Calculated properties

chalcopyrite SnMgP₂ was studied in r²SCAN+rVV10, where its density equals 3.43 g/cm³, its energy above competing phases equals -4 meV/atom and its cohesive energy equals 3.50 eV/atom.